- vacuum-separated Hf0.5Zr0.5O2 (001) slab containing 6 cation planes and constructed from the non-centrosymmetric orthorhombic structure (space group Pca2_1), polar axis c, Hf and Zr in alternate planes, 1×2 cell, with 2 × (OH⁻ added on the positive face and H⁺ added on the negative face), doped with 1 Ti for Hf per 53 Å² cell, dopants in the outermost cation layer at the polarization's negative face: r2SCAN on r2SCAN+rVV10 geometries (remark: not checked against measurements) ΔE_sol (host + rutile TiO2 → doped host + monoclinic HfO2) -0.392 eV per Ti